Computed values

- TiN(111) with a full monolayer of O at the next-layer N lattice sites and 1/3 ML H bonded to O, (cyclopentadienyl)tris(dimethylamido)hafnium adsorbed, 0.93 nm² cell: r2SCAN+rVV10 (remark: crowded by its periodic images) shortest N–H distance between the molecule and the surface (N in the molecule, H in the surface) 1.57 Å, maximum Hf-N bond strain in the molecule on adsorption 5 %, Bader net charge of the adsorbate 0.18 e
- amorphous SiO2 surface with an OH density of 4.1 nm⁻², imidazole adsorbed, 1.45 nm² cell: r2SCAN+rVV10 (remark: one patch of a glass that a learned potential made; the slab has a lower form) shortest N–H distance between the molecule and the surface (N in the molecule, H in the surface) 1.60 Å, Bader net charge of the adsorbate 0.09 e
- amorphous Si3N4 surface with 4.3 NH2 nm⁻² and 4.3 NH nm⁻², tris(dimethylamino)silane adsorbed, 1.16 nm² cell: r2SCAN+rVV10 (remark: one patch of a glass that a learned potential made; the reference surface relaxed to a lower form; the slab has a lower form) shortest N–H distance between the molecule and the surface (N in the molecule, H in the surface) 2.37 Å, Bader net charge of the adsorbate -0.01 e
- hydroxylated rutile SnO2(110), with 4.7 terminal OH and 4.7 bridging OH per nm², (dimethylamino)trimethylsilane adsorbed, 1.29 nm² cell: r2SCAN+rVV10 (remark: a lower, reacted state exists; sensitive to the slab's thickness) shortest N–H distance between the molecule and the surface (N in the molecule, H in the surface) 1.76 Å, Bader net charge of the adsorbate 0.07 e
- Cu2O(100) with a bridging OH density of 5.6 nm⁻², as a model of the native oxide on Cu, tetrakis(dimethylamido)hafnium adsorbed on a full inhibitor layer of bis(dimethylamino)dimethylsilane (bound by SiMe2(NMe2)2 + H* → SiC4H12N* + C2H7N; 1.4 per nm²), less one molecule per cell,, 1.43 nm² cell: r2SCAN+rVV10 shortest N–H distance between the molecule and the surface (N in the molecule, H in the surface) 1.77 Å, shortest Hf–O distance between the molecule and the surface (Hf in the molecule, O in the surface) 2.40 Å, h(Hf) of the precursor above the uppermost heavy atom of the unperturbed layer -0.5 Å, Bader net charge of the adsorbate 0.05 e
- hydroxylated monoclinic ZrO2(-111), with 4.5 bridging OH per nm², tetrakis(dimethylamido)hafnium adsorbed on a full inhibitor layer of acetic acid (bound by AcOH + OH* → C2H3O2* + H2O; 4.5 per nm²), less one molecule per cell,, 1.33 nm² cell: r2SCAN+rVV10 shortest N–H distance between the molecule and the surface (N in the molecule, H in the surface) 1.49 Å, d_min(Hf_molecule–O_inhibitor) 2.42 Å, h(Hf) of the precursor above the uppermost heavy atom of the unperturbed layer 0.6 Å, Bader net charge of the adsorbate 0.12 e
- amorphous HfO2 surface with an OH density of 6.7 nm⁻², (cyclopentadienyl)tris(dimethylamido)hafnium adsorbed on a full inhibitor layer of methanethiol (bound by MeSH + OH* → CH3S* + H2O; 3.3 per nm²), less one molecule per cell,, 1.19 nm² cell: r2SCAN+rVV10 (remark: one patch of a glass that a learned potential made) shortest N–H distance between the molecule and the surface (N in the molecule, H in the surface) 1.89 Å, h(Hf) of the precursor above the uppermost heavy atom of the unperturbed layer 0.6 Å, Bader net charge of the adsorbate 0.03 e